1. α-cristobalite SiO2(101) with 4.9 Q³ silanols/nm², Al atom (bonded to 3 O, and to O of the surface) of intact adsorbed Al(OEt)3, coverage 0.61 × 10¹⁴ cm⁻²: HSE06 ΔSCF on r2SCAN+rVV10 geometries (remark: its lab check passed, but had no case like this; its calibration, in a metal, may not carry over) E_B(Al 2p3/2) (adsorbate-free surface E_vac = 0, calibrated to one experimental line) 79.60 eV
2. uncovered (111) face of aluminum, surface Al atom (bonded to 9 Al, and to F of the adsorbate; 0.2 Å above the adsorbate-free surface's top heavy atom) beside reacted hexafluorobutadiene (split into 2 × F (on Al) and C4F4 (on Al)), coverage 0.91 × 10¹⁴ cm⁻²: r2SCAN ΔSCF on r2SCAN+rVV10 geometries (remark: its lab check passed, but had no case like this; other products may be lower) binding energy of the Al 2p3/2 photoemission line (zero at the Fermi level, calibrated using one measured line) 72.84 eV, Al 2p3/2 BE shift from the substrate signal 0.19 eV, initial-state component of the Al 2p3/2 binding energy shift with respect to the substrate line -0.07 eV, Al 2p3/2 XPS shift due to final-state effects, measured from the substrate's own peak 0.26 eV